DFT results

At the hybrid DFT (HSE06) level, F on O's site next to F on O's site in HfO2 in Pca21 (charge -1, spin 1/2, on the O site with 3 Hf at a mean 2.10 Å and the O site with 4 Hf at a mean 2.18 Å, about C1 symmetry, nucleus: Hf with 6 O at 2.13 to 2.23 Å and 1 F at 2.30 Å, 3.31 Å from the atom with the most spin) (remark: hardly checked against measurements for such a metal; this charge is never the stable one; the electron may be partly the host's own; the orbital term is left out, and may be large; the isotropic part lacks core polarization) shows a principal component of A(¹⁷⁷Hf) with the smallest absolute value of -24.4 MHz, a hafnium-177 hyperfine interaction tensor eigenvalue with the middle absolute value of -29.4 MHz and a largest-magnitude principal value of the ¹⁷⁷Hf hyperfine tensor of -33.4 MHz.